Simulation summary

Formula  Symmetry  Case  Functional  Remark  Result  expt.
AlInMgO4  R3m, no. 160  uniaxial [1-100] strain of -1%  PBE  -  lattice constant a 3.294 Å; lattice constant c 25.47 Å; density 4.755 g/cm³; mean distance to the nearest neighbour 1.958 Å; shortest distance from O to its first shell of neighbours 1.875 Å; longest distance from O to its first shell of neighbours 2.204 Å  -
ScYN2  P4/mmm, no. 123  -  r²SCAN  -  formation energy -1.99 eV per atom  -
WCo  Pmma, no. 51  -  revPBE  -  calculated band gap 0.00 eV  -
TaBiSn2O6  Fm-3m, no. 225  -  r²SCAN  -  volume 15.4 Å³ per atom  -
3C-SiC  F-43m, no. 216  -  PBE  doubtful: it includes the strain energy of another functional's geometry  formation energy -0.27 eV per atom  formation enthalpy = -65.3 kJ/mol (cubic, beta, 298.15 K)
ordered In0.5Al0.5P  R3m, no. 160  uniaxial [11-20] strain of +2.4%  r²SCAN  -  volume 23.3 Å³ per atom  -
ordered InTe0.25Se0.25S0.5  P3m1, no. 156  -  LDA  -  formation energy -0.46 eV per atom  -
MgCdSeTe  Pmm2  -  MS2  -  formation energy -0.80 eV per atom  -
K3NaTe2O6  P-3  -  MS2  -  volume 18.5 Å³ per atom  -
NbW6MoPt4  Pm  -  PBEsol  -  shortest distance from Pt to its first shell of neighbours 2.637 Å; longest distance from Pt to its first shell of neighbours 3.031 Å  -
AlBN2  Pmm2, no. 25  pressure: 2 GPa  PET-OMat-S+D3(BJ) (machine-learned potential)  -  volume 11.0 Å³ per atom  -
CuZr  Cm  -  EAM (force field)  doubtful: it relaxed to a cell whose proportions differ from the given one's by over 8%  volume 18.2 Å³ per atom  -